First-principles data

[PBEsol on HSE06 geometries] gallium mononitride, substitutional Fe impurity at the Ga site (Fe_Ga), charge -1, spin 2, about Cs symmetry, nucleus: Ga with 4 N at 1.92 to 1.96 Å, 3.15 Å from the atom with the most spin (remark: not a gapped ground state in this method): quadrupole coupling eQVzz/h of ⁶⁹Ga = -9.58 MHz, net spin on the atom (in its Voronoi cell) = 0.009 electrons